DFT results

Crystal	System	Method	Remark	Arrhenius activation energy of the reaction from the adsorbed state at 250 °C [eV]	log10[k(250 °C)/s⁻¹] for the adsorbed precursor state reacting	Base-10 logarithm of the reverse rate coefficient in s⁻¹ at 250 °C	log10 of the reaction probability at 250 °C
methyl-terminated amorphous SiO2 with residual OH (2.8 Si-CH3 and 1.4 OH per nm²), a model of SiOCH	reaction [C4H12NSi]* + Ru(chd)(CO)3 → [C4H12NSi]Ru(chd)(CO)2* + CO (Ru(chd)(CO)3 = tricarbonyl(1,3-cyclohexadiene)ruthenium) at a full inhibitor layer of bis(dimethylamino)dimethylsilane (bound by SiMe2(NMe2)2 + H* → SiC4H12N* + C2H7N; 0.7 per nm²), 1.45 nm² cell, gas at 10 Pa	transition-state theory on optB88-vdW//r²SCAN+rVV10	not checked against measurements; an unconfirmed saddle; one patch of a glass that a learned potential made; the slab may have a lower form; with estimated vibrations	1.85	-5.1	7.1	-16.2